DFT results

Calculations on CHOH adsorbed on Mo(110) precovered with 1.7 C6H6 per nm² (1.75 nm² cell) with rev-vdW-DF2 yield a nearest-neighbour C_ads–Mo_surf distance of 2.13 Å, a nearest-neighbour O_ads–Mo_surf distance of 2.32 Å, a length of the C–H bond in the adsorbed state of 1.14 Å, a length of the C–O bond in the adsorbed state of 1.48 Å and a length of the O–H bond in the adsorbed state of 0.98 Å.